Simulation summary

Formula, Case, Method, Aluminum-27 nuclear quadrupole coupling eQV_zz/h [MHz], net spin within the atom's Voronoi cell [electrons]
wurtzite aluminum nitride, "Si dopant on a N site (SiN), charge 0, spin 1/2, about C1 symmetry, nucleus: Al with 3 N at 1.85 to 1.89 Å and 1 Si at 2.26 Å, 2.26 Å from the atom with the most spin", PBEsol on HSE06 geometries, 4.66, 0.100
sapphire (aluminum oxide), "N-vacancy pair (NO–VO), charge 0, spin 1/2, about C1 symmetry, nucleus: Al with 5 O at 1.84 to 1.94 Å, 3.39 Å from the atom with the most spin", DD-PBE0 on HSE06 geometries, 7.22, 0.230